At the r²SCAN+rVV10 level, the (1-11) surface of NaCu5Br12 (space group P-1) shows a surface formation energy of 0.2 J/m^2.

At the r²SCAN+rVV10 level, the (01-13) facet of α-Ta2C (space group P-3m1) shows a surface formation energy of 3.6 J/m^2.

At the r2SCAN meta-GGA level, the (011) facet of Ti4Mo2Si5 (space group Ibam) shows a surface formation energy of 2.1 J/m^2.

At the r2SCAN meta-GGA level, the (10-11) surface of LiCaGaF6 (space group P-31c) shows a surface formation energy of 0.7 J/m^2.

At the r²SCAN+rVV10 level, the (120) surface of Hf3Ge (space group P42/n) shows a surface formation energy of 2.2 J/m^2.

According to r2SCAN meta-GGA, the (001) facet of PmIrSi2 (space group Cmcm) has a surface formation energy of 1.4 J/m^2.

According to r2SCAN meta-GGA, the (0001) facet of Ta5Ge3B (space group P6_3/mcm) has a surface formation energy of 2.2 J/m^2.

According to r2SCAN meta-GGA, the (111) facet of ScPt7 (space group Fm-3m) has a surface formation energy of 1.6 J/m^2.

According to r2SCAN meta-GGA, the (112) facet of Ag16Al15AsTe8Se24 (space group P1) has a surface formation energy of 0.3 J/m^2.

At the r²SCAN+rVV10 level, the (011) facet of orthorhombic AgInS2 shows a surface formation energy of 0.6 J/m^2.

At the r²SCAN+rVV10 level, the (111) surface of Zr3Cd3N (space group Fd-3m) shows a surface formation energy of 1.6 J/m^2.

According to r2SCAN meta-GGA, the (10-10) facet of Hf3V2Ge3 (space group P6_3/mcm) has a surface formation energy of 1.9 J/m^2.

According to r2SCAN meta-GGA, the (010) facet of Tb2Ir2Ga (space group C2/c) has a surface formation energy of 1.4 J/m^2.

At the r2SCAN meta-GGA level, the (100) facet of Lu2CdO4 (space group Fd-3m) (remark: may be polar) shows a surface formation energy of 1.5 J/m^2.

At the r2SCAN meta-GGA level, the (110) surface of Sc2PdAl (space group P4/mmm) shows a surface formation energy of 1.4 J/m^2.

According to r2SCAN meta-GGA, the (011) facet of Y6Co2In (space group Immm) has a surface formation energy of 1.1 J/m^2.

According to r2SCAN meta-GGA, the (016) facet of Ni4Ge3Si (space group P2_1/m) (spin-restricted) has a surface formation energy of 1.5 J/m^2.

At the r2SCAN meta-GGA level, the (110) facet of HfZrO (space group P2_1/c) shows a surface formation energy of 2.1 J/m^2.

At the r²SCAN+D4 level, the (0001) facet of GeAs2Te4 (space group R-3m) shows a surface formation energy of 0.1 J/m^2.

At the r²SCAN+rVV10 level, the (10-13) surface of SrCd2Sb2 (space group P-3m1) shows a surface formation energy of 0.6 J/m^2.

According to r2SCAN meta-GGA, the (100) surface of Ag2HgGeTe2S2 (space group P1) has a surface formation energy of 0.2 J/m^2.

According to r2SCAN meta-GGA, the (110) facet of Ba3Nd4O9 (space group Cc) has a surface formation energy of 0.9 J/m^2.

According to r2SCAN meta-GGA, the (100) facet of PdNb31N32 (space group Pm-3m) has a surface formation energy of 1.0 J/m^2.

At the r2SCAN meta-GGA level, the (021) facet of O-phase Ti2NbAl shows a surface formation energy of 2.3 J/m^2.

According to r2SCAN meta-GGA, the (010) facet of La12Y11InO24(O2)12 (space group Cm) has a surface formation energy of 1.1 J/m^2.

At the r²SCAN+rVV10 level, the (103) facet of BeIn2Se4 (space group I-42m) shows a surface formation energy of 0.6 J/m^2.

At the r²SCAN+rVV10 level, the (101) facet of KAlO2 (space group I-42d) shows a surface formation energy of 1.3 J/m^2.

At the r2SCAN meta-GGA level, the (100) surface of LuPSe (space group Pnma) shows a surface formation energy of 0.2 J/m^2.

At the r2SCAN meta-GGA level, the (0001) facet of Ti3Nb2Ge3 (space group P6_3/mcm) shows a surface formation energy of 1.9 J/m^2.

At the r2SCAN meta-GGA level, the (0001) facet of YNi6Si4 (space group P-6m2) (spin-restricted) shows a surface formation energy of 2.0 J/m^2.

At the r²SCAN+rVV10 level, the (101) surface of CuZn2GaS4 (space group I-42m) shows a surface formation energy of 0.8 J/m^2.

At the r²SCAN+rVV10 level, the (31-1) surface of Cd2Ge2AsP3 (space group C2) shows a surface formation energy of 0.9 J/m^2.